| formula | case | theory | remark | thermochemical threshold at 0 K [eV] |
|---|---|---|---|---|
| gas-phase dissociative electron attachment e⁻ + InH(OiPr) → InH + OiPr⁻ | - | CCSD(T)//ωB97X-D3(BJ) | not checked against measurements | 0.11 |
| Co(CO)(PH3)⁻ formation through loss of neutral NO in DEA to gaseous Co(CO)(NO)(PH3) | - | CCSD(T)//ωB97X-D3(BJ) | not checked against measurements; some of this molecule's thresholds have a large triples correction; a ground state's spin is unsure; a structure keeps a stray imaginary mode | 1.85 |
| dissociative attachment (e + LaH → La⁻ + H, gas phase) | - | B2GP-PLYP-D3(BJ)//ωB97X-D3(BJ) | not checked against measurements; an atom's spin-orbit lowering may be too small | 2.30 |
| the gas-phase dissociative ionization e⁻ + RhH(chd) → Rh(chd) + H⁺ + 2 e⁻ | chd: 1,3-cyclohexadiene | B2GP-PLYP-D3(BJ)//ωB97X-D3(BJ) | not checked against measurements | 16.66 |
| gas-phase ion-pair formation e⁻ + InH2(OMe) → InH2⁺ + OCH3⁻ + e⁻ | - | ωB97M-V//ωB97X-D3(BJ) | not checked against measurements | 8.49 |
| the gas-phase dissociative electron attachment e⁻ + ZrOCl2 → ZrCl2 + O⁻ | - | ωB97M-V//ωB97X-D3(BJ) | not checked against measurements | 6.08 |
| gas-phase dissociative ionization e⁻ + SbCl2(SMe) → SbCl2 + SMe⁺ + 2 e⁻ | - | B2GP-PLYP-D3(BJ)//ωB97X-D3(BJ) | not checked against measurements | 11.66 |
| gas-phase dissociative ionization e⁻ + AlMe2(OMe) → AlMe2 + OCH3⁺ (rearranged) + 2 e⁻ | - | r2SCAN-D4//ωB97X-D3(BJ) | not checked against measurements | 12.16 |
| dissociative (e,2e) reaction of gas-phase BN yielding N⁺ and atomic B | parent molecule: boron mononitride | ωB97M-V//ωB97X-D3(BJ) | not checked against measurements | 19.09 |
| the gas-phase dissociative electron attachment e⁻ + PhPO3H2 → C6H6O2P⁻ (SMILES O=[P](O)c1ccccc1) + OH | parent molecule: phenylphosphonic acid | B2GP-PLYP-D3(BJ)//ωB97X-D3(BJ) | not checked against measurements | 2.94 |
| gas-phase dissociative electron attachment e⁻ + PH(iPr) → PH + iPr⁻ | - | CCSD(T)//ωB97X-D3(BJ) | not checked against measurements | 2.87 |
| the gas-phase ion-pair formation e⁻ + Ti(O)H2 → Ti(O)H⁺ + H⁻ + e⁻ | - | ωB97M-V//ωB97X-D3(BJ) | not checked against measurements | 9.56 |
| the gas-phase dissociative ionization e⁻ + Htriaz → CH3CHNNNHCH(CH3)2⁺ + CH3 + 2 e⁻ | parent molecule: 1,3-diisopropyltriazene | r2SCAN-D4//ωB97X-D3(BJ) | - | 8.90 |
| Br-loss channel forming CHFI⁻ in DEA to gaseous CHFBrI | - | CCSD(T)//ωB97X-D3(BJ) | not checked against measurements | 1.14 |
| gas-phase dissociative ionization e⁻ + CaMe2 → CaMe + CH3⁺ + 2 e⁻ | - | r2SCAN-D4//ωB97X-D3(BJ) | not checked against measurements | 12.07 |
| reaction SnF(OH)2(g) + e⁻ → SnF(OH)⁺(g) + OH⁻(g) + e⁻ | - | r2SCAN-D4//ωB97X-D3(BJ) | not checked against measurements | 10.20 |